Calculated properties

ordered Si$_{0.5}$Ge$_{2.5}$N$_{4}$ (I$\bar{4}$) by HSEsol (remark: doubtful: it includes the strain energy of another functional's geometry) => energy relative to the composition-weighted average of Si$_{3}$N$_{4}$ and Ge$_{3}$N$_{4}$ in their I$\bar{4}$3d forms 3.109 meV/atom
SiGe$_{2}$N$_{4}$ (I$\bar{4}$2d) by HSEsol (remark: doubtful: it includes the strain energy of another functional's geometry) => energy relative to the composition-weighted average of Si$_{3}$N$_{4}$ and Ge$_{3}$N$_{4}$ in their I$\bar{4}$3d forms -4.452 meV/atom